First-principles data

DFT-LDA predicts that wurtzite ZnO with Se on 2.08% of the anion sites (stress-free, Zn48O47Se cell) (remark: not checked against measurements) has a static dielectric tensor component ε<sub>11</sub> = ε<sub>22</sub> at constant strain (3 ∥ c) of 9.62 and a static dielectric tensor component ε<sub>33</sub> at fixed strain of 10.40.
r2SCAN+rVV10 predicts that hexagonal wurtzite Al<sub>0.67</sub>Sc<sub>0.33</sub>N with compensating cation and N vacancies at sublattice site fractions of 2.08% and 2.08% respectively (fully relaxed Al<sub>31</sub>Sc<sub>16</sub>N<sub>47</sub> supercell, one special quasi-random structure) has a static dielectric tensor component ε<sub>11</sub> = ε<sub>22</sub> at constant strain (3 ∥ c) of 9.59 and a static dielectric tensor component ε<sub>33</sub> at fixed strain of 14.02.
HSE06 hybrid DFT gives w-AlN:Yb with Yb at 4.17% of cation sites (fully relaxed Al<sub>46</sub>Yb<sub>2</sub>N<sub>48</sub> supercell, one special quasi-random structure) a static dielectric tensor component ε<sub>11</sub> = ε<sub>22</sub> at constant strain (3 ∥ c) of 7.96 and a static dielectric tensor component ε<sub>33</sub> at fixed strain of 9.51.
r2SCAN+rVV10 gives wurtzite GaN alloyed with Sc at 25% of cation sites, where Sc-containing and Sc-free basal cation planes alternate (Ga<sub>36</sub>Sc<sub>12</sub>N<sub>48</sub> supercell, zero stress) (remark: not checked against measurements) a static dielectric tensor component ε<sub>11</sub> = ε<sub>22</sub> at constant strain (3 ∥ c) of 10.58 and a static dielectric tensor component ε<sub>33</sub> at fixed strain of 11.84.
r2SCAN+rVV10 predicts that w-Al<sub>0.75</sub>Sc<sub>0.25</sub>N:Gd with Gd at 2.08% of cation sites (fully relaxed Al<sub>35</sub>Sc<sub>12</sub>GdN<sub>48</sub> supercell, one special quasi-random structure) has a static dielectric tensor component ε<sub>11</sub> = ε<sub>22</sub> at constant strain (3 ∥ c) of 9.25 and a static dielectric tensor component ε<sub>33</sub> at fixed strain of 12.20.
DFT (PBEsol) predicts that wurtzite ZnO doped with Y (8.33% of cation sites), charge-compensated by cation vacancies (4.17% of cation sites) (fully relaxed Zn<sub>42</sub>Y<sub>4</sub>O<sub>48</sub> supercell, one special quasi-random structure) (remark: not checked against measurements) has a static dielectric tensor component ε<sub>11</sub> = ε<sub>22</sub> at constant strain (3 ∥ c) of 11.50 and a static dielectric tensor component ε<sub>33</sub> at fixed strain of 13.14.
DFT-LDA gives w-Al<sub>0.67</sub>Sc<sub>0.33</sub>N:La with La at 16.7% of cation sites ((0001) film, biaxial strain ε = -1%, one quasi-random cation arrangement in an Al<sub>24</sub>Sc<sub>16</sub>La<sub>8</sub>N<sub>48</sub> cell) (remark: not checked against measurements) a static dielectric tensor component ε<sub>11</sub> = ε<sub>22</sub> at constant strain (3 ∥ c) of 14.32 and a static dielectric tensor component ε<sub>33</sub> at fixed strain of 17.09.
DFT (PBEsol) gives O-doped wurtzite Al<sub>0.75</sub>Sc<sub>0.25</sub>N with O on 6.25% of anion sites and charge-compensating vacancies on 2.08% of cation sites ((0001) film, biaxial strain ε = +1%, one quasi-random cation arrangement in an Al<sub>35</sub>Sc<sub>12</sub>N<sub>45</sub>O<sub>3</sub> cell) (remark: not checked against measurements) a static dielectric tensor component ε<sub>11</sub> = ε<sub>22</sub> at constant strain (3 ∥ c) of 9.53 and a static dielectric tensor component ε<sub>33</sub> at fixed strain of 12.85.
DFT-LDA predicts that wurtzite ZnO with Ca on 8.33% of the cation sites (stress-free, one quasi-random Zn44Ca4O48 cell) (remark: not checked against measurements) has a static dielectric tensor component ε<sub>11</sub> = ε<sub>22</sub> at constant strain (3 ∥ c) of 9.00 and a static dielectric tensor component ε<sub>33</sub> at fixed strain of 10.05.
DFT (PBEsol) gives wurtzite Al0.67Sc0.33N with La on 12.5% of the cation sites (stress-free, one quasi-random Al26Sc16La6N48 cell) a static dielectric tensor component ε<sub>11</sub> = ε<sub>22</sub> at constant strain (3 ∥ c) of 12.72 and a static dielectric tensor component ε<sub>33</sub> at fixed strain of 16.94.
DFT (PBEsol) gives w-ZnO:Cd with Cd at 25% of cation sites (fully relaxed Zn<sub>36</sub>Cd<sub>12</sub>O<sub>48</sub> supercell, one special quasi-random structure) (remark: not checked against measurements; the gap is narrow, which makes responses unsure) a static dielectric tensor component ε<sub>11</sub> = ε<sub>22</sub> at constant strain (3 ∥ c) of 12.02 and a static dielectric tensor component ε<sub>33</sub> at fixed strain of 12.63.
r2SCAN meta-GGA predicts that wurtzite AlN with Gd on 16.7% of the cation sites ((0001) film at +1% biaxial strain, one quasi-random Al40Gd8N48 cell) (remark: not checked against measurements) has a static dielectric tensor component ε<sub>11</sub> = ε<sub>22</sub> at constant strain (3 ∥ c) of 9.58 and a static dielectric tensor component ε<sub>33</sub> at fixed strain of 11.73.
DFT-LDA gives w-Ga<sub>0.75</sub>Sc<sub>0.25</sub>N:Al with Al at 8.33% of cation sites (fully relaxed Ga<sub>32</sub>Sc<sub>12</sub>Al<sub>4</sub>N<sub>48</sub> supercell, one special quasi-random structure) (remark: not checked against measurements) a static dielectric tensor component ε<sub>11</sub> = ε<sub>22</sub> at constant strain (3 ∥ c) of 10.51 and a static dielectric tensor component ε<sub>33</sub> at fixed strain of 12.79.
r2SCAN+rVV10 predicts that w-AlN:B with B at 16.7% of cation sites ((0001) film, biaxial strain ε = -3%, one quasi-random cation arrangement in an Al<sub>40</sub>B<sub>8</sub>N<sub>48</sub> cell) (remark: not checked against measurements) has a static dielectric tensor component ε<sub>11</sub> = ε<sub>22</sub> at constant strain (3 ∥ c) of 7.88 and a static dielectric tensor component ε<sub>33</sub> at fixed strain of 11.30.
HSE06 hybrid DFT gives wurtzite AlN with Sc on 12.5% of the cation sites (stress-free, one quasi-random Al42Sc6N48 cell) a static dielectric tensor component ε<sub>11</sub> = ε<sub>22</sub> at constant strain (3 ∥ c) of 8.31 and a static dielectric tensor component ε<sub>33</sub> at fixed strain of 10.34.
HSE06 hybrid DFT predicts that wurtzite Al0.67Sc0.33N with Mg on 18.8% of the cation sites and compensating vacancies on 6.25% of the N sites (stress-free, one quasi-random Al23Sc16Mg9N45 cell) has a static dielectric tensor component ε<sub>11</sub> = ε<sub>22</sub> at constant strain (3 ∥ c) of 9.13 and a static dielectric tensor component ε<sub>33</sub> at fixed strain of 16.63.
DFT (PBEsol) predicts that wurtzite AlN alloyed with Y at 25% of cation sites, where Y-containing and Y-free basal cation planes alternate (Al<sub>36</sub>Y<sub>12</sub>N<sub>48</sub> supercell, zero stress) has a static dielectric tensor component ε<sub>11</sub> = ε<sub>22</sub> at constant strain (3 ∥ c) of 10.74 and a static dielectric tensor component ε<sub>33</sub> at fixed strain of 11.27.
DFT-LDA gives w-GaN:Lu with Lu at 33.3% of cation sites ((0001) film, biaxial strain ε = +1%, one quasi-random cation arrangement in a Ga<sub>32</sub>Lu<sub>16</sub>N<sub>48</sub> cell) (remark: not checked against measurements) a static dielectric tensor component ε<sub>11</sub> = ε<sub>22</sub> at constant strain (3 ∥ c) of 10.93 and a static dielectric tensor component ε<sub>33</sub> at fixed strain of 13.96.
HSE06 hybrid DFT gives gallium- and lutetium-codoped wurtzite AlN, with 8.33% and 8.33% of cation sites occupied, respectively (fully relaxed Al<sub>40</sub>Ga<sub>4</sub>Lu<sub>4</sub>N<sub>48</sub> supercell, one special quasi-random structure) a static dielectric tensor component ε<sub>11</sub> = ε<sub>22</sub> at constant strain (3 ∥ c) of 8.30 and a static dielectric tensor component ε<sub>33</sub> at fixed strain of 9.85.
r2SCAN meta-GGA predicts that lithium- and tantalum-codoped wurtzite AlN, with 12.5% and 12.5% of cation sites occupied, respectively (fully relaxed Al<sub>36</sub>Li<sub>6</sub>Ta<sub>6</sub>N<sub>48</sub> supercell, one special quasi-random structure) (remark: the gap is narrow, which makes responses unsure) has a static dielectric tensor component ε<sub>11</sub> = ε<sub>22</sub> at constant strain (3 ∥ c) of 10.57 and a static dielectric tensor component ε<sub>33</sub> at fixed strain of 18.83.
HSE06 hybrid DFT gives w-AlN:Er with Er at 4.17% of cation sites (fully relaxed Al<sub>46</sub>Er<sub>2</sub>N<sub>48</sub> supercell, one special quasi-random structure) a static dielectric tensor component ε<sub>11</sub> = ε<sub>22</sub> at constant strain (3 ∥ c) of 8.00 and a static dielectric tensor component ε<sub>33</sub> at fixed strain of 9.55.
r2SCAN meta-GGA predicts that w-AlN:Y with Y at 33.3% of cation sites ((0001) film, biaxial strain ε = -2%, one quasi-random cation arrangement in an Al<sub>32</sub>Y<sub>16</sub>N<sub>48</sub> cell) (remark: not checked against measurements) has a static dielectric tensor component ε<sub>11</sub> = ε<sub>22</sub> at constant strain (3 ∥ c) of 10.35 and a static dielectric tensor component ε<sub>33</sub> at fixed strain of 12.66.
DFT-LDA gives wurtzite ZnO doped with Sc (4.17% of cation sites), charge-compensated by cation vacancies (2.08% of cation sites) (fully relaxed Zn<sub>45</sub>Sc<sub>2</sub>O<sub>48</sub> supercell, one special quasi-random structure) (remark: not checked against measurements) a static dielectric tensor component ε<sub>11</sub> = ε<sub>22</sub> at constant strain (3 ∥ c) of 9.23 and a static dielectric tensor component ε<sub>33</sub> at fixed strain of 12.61.
r2SCAN meta-GGA gives indium- and yttrium-codoped wurtzite AlN, with 8.33% and 8.33% of cation sites occupied, respectively (fully relaxed Al<sub>40</sub>In<sub>4</sub>Y<sub>4</sub>N<sub>48</sub> supercell, one special quasi-random structure) a static dielectric tensor component ε<sub>11</sub> = ε<sub>22</sub> at constant strain (3 ∥ c) of 8.82 and a static dielectric tensor component ε<sub>33</sub> at fixed strain of 10.48.